a regular C-C bond with an added Cl atom near the SiO2/polar-face 4H-SiC interface (model 4) (1.1 Å into the 4H-SiC from interface 1, the Si face, (0001), of 4H-SiC against SiO2) was studied in HSE06 (remark: one site in one model; a metastable level; the passivant doesn't stay bonded at the defect; the defect moves or rebonds away from this site; its depth differs with its charge; this method missed its lab check), where its Et − Ev (0/-1), 4H-SiC equals 1.27 eV.